Simulation summary

We ran rev-vdW-DF2 on ordered NbSe0.75S1.25 (P3m1) (remark: doubtful: it includes the strain energy of another functional's geometry) and found that its energy relative to the Cm order with 58% unlike pairs is 1.482 meV/atom.